At the evGW0@r²SCAN level, Mg2HgZn5S8 (space group P3m1) shows a calculated Eg of 2.4 eV.
According to HSE, Hg4STe3 (space group Pmm2, no. 25) (on the lattice of Cd4STe3) has a calculated Eg of 0.0 eV.